At the r2SCAN level, Ti2NiPd9 in No. 123 shows a mean Bader charge on titanium atoms of 1.60 e, a mean Bader charge on nickel atoms of 0.39 e and a mean Bader charge on palladium atoms of -0.40 e. According to r2SCAN+U, CuV6O15 in No. 1 has a mean Bader charge on copper atoms of 1.20 e, a mean Bader charge on vanadium atoms of 2.29 e and a mean Bader charge on oxygen atoms of -1.00 e. At the r2SCAN level, Zr2Rh4In3 in No. 12 shows a mean Bader charge on zirconium atoms of 1.64 e, a mean Bader charge on rhodium atoms of -1.01 e and a mean Bader charge on indium atoms of 0.25 e. At the r2SCAN level, SrAg2InS4 in I-42m shows a mean Bader charge on silver atoms of 0.47 e, a mean Bader charge on strontium atoms of 1.58 e, a mean Bader charge on indium atoms of 1.32 e and a mean Bader charge on sulfur atoms of -0.96 e. According to r2SCAN+rVV10, NbV2Se6 in No. 12 has a mean Bader charge on niobium atoms of 1.69 e, a mean Bader charge on vanadium atoms of 1.39 e and a mean Bader charge on selenium atoms of -0.74 e. According to r2SCAN, La8CuZn2 in No. 12 has a mean Bader charge on lanthanum atoms of 0.60 e, a mean Bader charge on copper atoms of -1.63 e and a mean Bader charge on zinc atoms of -1.57 e. According to r2SCAN+U, Ca2PuO5 in C2/c has a mean Bader charge on calcium atoms of 1.61 e, a mean Bader charge on plutonium atoms of 2.68 e and a mean Bader charge on oxygen atoms of -1.18 e. According to r2SCAN, Y6CuAg5 in No. 71 has a mean Bader charge on yttrium atoms of 1.58 e, a mean Bader charge on copper atoms of -1.55 e and a mean Bader charge on silver atoms of -1.58 e.